DFT results

formula  space group  theory  result
GaSc2ZnCuO6  #10  r2SCAN meta-GGA  density 4.90 g/cm^3; energy relative to the most stable decomposition products 23 meV/atom; E_coh 5.62 eV/atom
Ni4Si  #87  r2SCAN meta-GGA  incompressibility 237 GPa
FeAl(PO4)2  C2  r2SCAN+U  maximum local magnetic moment 3.86 μB; magnetic polarization J 0.00 T; ferromagnetic stabilization energy relative to the lowest competing magnetic order -5 meV per magnetic atom
(101) GaFe4B4 surface  #71  r2SCAN meta-GGA  surface energy σ 1.96 J/m2